Within MACE-MPA-0 (machine-learned potential), Mg2La2N2SO in Pm, No. 6 (remark: doubtful: the cell and its end members may not have kept one structure) is found to have an energy of mixing ΔE_mix (reference states: MgLaNO and MgLaNS, both in space group Pmc21) of 64.05 meV atom⁻¹.
Within r²SCAN, Mg4La4N4SO3 in Cm, No. 8 (remark: doubtful: the cell and its end members may not have kept one structure) is found to have an energy of mixing ΔE_mix (reference states: MgLaNO and MgLaNS, both in space group Pmc21) of 75.64 meV atom⁻¹.